First-principles data

formula  symmetry  case  functional  result
YPd<sub>2</sub>Ga  P6<sub>3</sub>/mmc  at 9 gigapascals  SCAN  DOS within ~0.2 eV of E<sub>F</sub> 0.506 states/eV per atom
ordered CdSn<sub>0.5</sub>Si<sub>0.5</sub>As<sub>2</sub>  I-42m  under uniaxial strain of +3.6% in the [100] direction, other dimensions fixed  LDA  DOS within ~0.2 eV of E<sub>F</sub> 0.115 states/eV per atom; E<sub>strain</sub> 8.515 meV/atom; σ (uniaxial, tension positive) 2.882 GPa
YGa<sub>2</sub>  Cmcm  -  BEEF-vdW  DOS within ~0.2 eV of E<sub>F</sub> 0.518 states/eV per atom
HfIr<sub>2</sub>In  P4/mmm  -  HISS+SOC  DOS within ~0.2 eV of E<sub>F</sub> 0.231 states/eV per atom; mean magnitude of the group velocity on the Fermi surface 7.996 10⁵ m/s
TaMoN<sub>2</sub>  Pmma  -  HSE06  DOS within ~0.2 eV of E<sub>F</sub> 0.371 states/eV per atom
NbWSiC3  P3m1  -0.8% biaxial strain in the (10-10) plane  r²SCAN+SOC  DOS within ~0.2 eV of E<sub>F</sub> 0.398 states/eV per atom; E<sub>strain</sub> 2.288 meV/atom; average in-plane stress (tensile positive) -3.719 GPa
Ti5Zr  P-62m  -  HSEsol+SOC  DOS within ~0.2 eV of E<sub>F</sub> 0.649 states/eV per atom
TaNb2Au6  R-3m  at 6 GPa  OFR2  DOS within ~0.2 eV of E<sub>F</sub> 0.279 states/eV per atom
W<sub>2</sub>CSi  Pmm2  -  WC  DOS within ~0.2 eV of E<sub>F</sub> 0.519 states/eV per atom; mean magnitude of the group velocity on the Fermi surface 3.234 10⁵ m/s
NbPd  P4/nmm  -  LDA  DOS within ~0.2 eV of E<sub>F</sub> 0.768 states/eV per atom; mean magnitude of the group velocity on the Fermi surface 3.753 10⁵ m/s
Mg2Ni3Si  R-3m  -  HSE06  DOS within ~0.2 eV of E<sub>F</sub> 0.253 states/eV per atom
YZn2Ge  P4/mmm  +1.6% biaxial strain in the (001) plane  HSE06  DOS within ~0.2 eV of E<sub>F</sub> 0.237 states/eV per atom; mean magnitude of the group velocity on the Fermi surface 10.66 10⁵ m/s; E<sub>strain</sub> 5.618 meV/atom; average in-plane stress (tensile positive) 2.865 GPa
MgZnAg2  Fm-3m  -  WC  DOS within ~0.2 eV of E<sub>F</sub> 0.257 states/eV per atom; mean magnitude of the group velocity on the Fermi surface 13.46 10⁵ m/s
ordered Mg<sub>0.5</sub>Zn<sub>0.5</sub>Au  P4/mmm  -  WC  DOS within ~0.2 eV of E<sub>F</sub> 0.255 states/eV per atom
Ti3WPd2  Cmmm  at 3 GPa  WC  DOS within ~0.2 eV of E<sub>F</sub> 0.948 states/eV per atom
LaNiSi<sub>2</sub>  R-3m  constrained to the SrNiSi<sub>2</sub> lattice  r2SCAN  DOS within ~0.2 eV of E<sub>F</sub> 0.382 states/eV per atom; mean magnitude of the group velocity on the Fermi surface 5.692 10⁵ m/s; unscreened plasma energy averaged over polarisation directions 4.386 eV; intraband plasma frequency ω<sub>p</sub> (E ∥ ab) 4.647 eV; Drude plasma energy ħω_p along the c axis 3.809 eV; product of resistivity and electron mean free path, averaged over directions 15.64 10⁻¹⁶ Ω m²